1. TaNiGe [#44]: HSE06 D(E) averaged from about 0.2 eV below to about 0.2 eV above EF 0.302 states/eV per atom
2. Ru4Co2PtNi [#38]: r2SCAN D(E) averaged from about 0.2 eV below to about 0.2 eV above EF 0.980 states/eV per atom, spin polarization near EF 13.04 %, Voigt–Reuss–Hill shear modulus 121.4 GPa, polycrystalline Young's modulus (Hill) 315.5 GPa, largest atomic spin magnetic moment 1.868 Bohr magnetons, ν (Hill average) 0.299
3. CaRhBr6 [#148]: optPBE-vdW D(E) averaged from about 0.2 eV below to about 0.2 eV above EF 0.805 states/eV per atom
4. SnSi5C2 [#25]: LDA D(E) averaged from about 0.2 eV below to about 0.2 eV above EF 0.285 states/eV per atom
5. NbRh3 [#194]: PBEsol D(E) averaged from about 0.2 eV below to about 0.2 eV above EF 0.625 states/eV per atom
6. Ta2NbRu3 [P4/mmm], at 20 GPa: r2SCAN D(E) averaged from about 0.2 eV below to about 0.2 eV above EF 0.698 states/eV per atom
7. NbPt2 [Immm]: PBEsol D(E) averaged from about 0.2 eV below to about 0.2 eV above EF 0.531 states/eV per atom, Fermi-surface average of vF 6.276 10⁵ m/s, Voigt–Reuss–Hill shear modulus 123.8 GPa, polycrystalline Young's modulus (Hill) 322.7 GPa, ν (Hill average) 0.303, longitudinal wave velocity of the polycrystalline aggregate 5.047 km/s
8. CrV2WN4 [#187], [0001] axis strained uniaxially by +3%: optB88-vdW D(E) averaged from about 0.2 eV below to about 0.2 eV above EF 0.587 states/eV per atom